Compound	Case	Functional	Remark	Adsorption energy E<sub>ads</sub> before reaction (negative = exothermic) [eV]	Energy of reaction for infinitely separated reactants and products [eV]	Reaction energy from separated reactants to adsorbed products [eV]	Desorption energy E<sub>des</sub> of the volatile product [eV]
amorphous SiO<sub>2</sub> bearing 2.1 trimethylsiloxy groups and 2.1 OH groups per nm²	etch step (*O)3Si(OH) + HCl(g) → (*O)3SiCl + H2O(g) (HCl replacing OH), at the Si that starts bonded to O at 1.60, O at 1.61, O at 1.62 and O at 1.65 Å, whose 1.62 Å bond breaks, 1.45 nm² cell	rev-vdW-DF2//r2SCAN+rVV10	not checked against measurements; one patch of a glass that a learned potential made; one site of one small amorphous model	-0.28	0.36	0.46	-0.11